First-principles data

| Crystal | Symmetry | Case | Method | Result |
|---|---|---|---|---|
| Ca3N2 | P-3m1 | -1.2% biaxial strain in the (10-10) plane | SOGGA | energy difference ΔE with respect to the unstrained lattice 0.787 meV/atom; half-trace of the in-plane stress tensor (compression negative) -0.551 GPa |
| orthorhombic MgCdSeS | Pmm2, No. 25 | biaxial ε∥ = -0.75%, (001) plane | r2SCAN+D4 | energy difference ΔE with respect to the unstrained lattice 1.056 meV/atom; half-trace of the in-plane stress tensor (compression negative) -1.126 GPa |
| SrZnC2O6 | R-3 | +1.5% biaxial strain in the (10-10) plane | r²SCAN | energy difference ΔE with respect to the unstrained lattice 2.018 meV/atom; half-trace of the in-plane stress tensor (compression negative) 1.846 GPa |
| trigonal ordered Si0.5Ge0.25Sn0.25 | P3m1, No. 156 | biaxial ε∥ = -3%, (10-10) plane | PET-OMat-S (machine-learned potential) | energy difference ΔE with respect to the unstrained lattice 19.07 meV/atom; half-trace of the in-plane stress tensor (compression negative) -4.172 GPa |
| monoclinic Sn3S4Se2 | C2/m, No. 12 | uniaxial strain ε = -3% along [010] | r2SCAN+D3(BJ) | energy difference ΔE with respect to the unstrained lattice 8.540 meV/atom; uniaxial stress σ (positive in tension) -3.863 GPa |
| tetragonal Cu2ZnSnS4 | I-4, No. 82 | biaxial ε∥ = +2.4%, (001) plane | vdW-DF3-opt1 | energy difference ΔE with respect to the unstrained lattice 5.454 meV/atom; half-trace of the in-plane stress tensor (compression negative) 1.859 GPa |
| rhombohedral ordered GaTe0.5Se0.5 | R3m, No. 160 | +3% biaxial strain in (0001), no Poisson relaxation | optB88-vdW | energy difference ΔE with respect to the unstrained lattice 13.55 meV/atom; half-trace of the in-plane stress tensor (compression negative) 2.354 GPa |
| HfTiRu2 | Fm-3m | +2.4% biaxial strain in the (001) plane | SevenNet-0 (machine-learned potential) | energy difference ΔE with respect to the unstrained lattice 10.79 meV/atom; half-trace of the in-plane stress tensor (compression negative) 4.633 GPa |
| wurtzite GaN | P63mc | +2.4% uniaxial strain along [1-100], other dimensions held | GFN1-xTB (tight binding) | energy difference ΔE with respect to the unstrained lattice 3.959 meV/atom; uniaxial stress σ (positive in tension) 3.998 GPa |
| rhombohedral Cd3Zn2Se2Te3 | R3m, No. 160 | +1.5% biaxial strain in (0001), no Poisson relaxation | r2SCAN+D3(BJ) | energy difference ΔE with respect to the unstrained lattice 4.645 meV/atom; half-trace of the in-plane stress tensor (compression negative) 1.628 GPa |
| trigonal CdZn3S3Te | P3m1, No. 156 | uniaxial strain ε = -1.5% along [1-100] | r²SCAN | energy difference ΔE with respect to the unstrained lattice 1.161 meV/atom; uniaxial stress σ (positive in tension) -1.064 GPa |
| L10 CoPt | P4/mmm, No. 123 | uniaxial strain ε = -1.2% along [110] | MACE-MPA-0 (machine-learned potential) | energy difference ΔE with respect to the unstrained lattice 1.294 meV/atom; uniaxial stress σ (positive in tension) -2.536 GPa |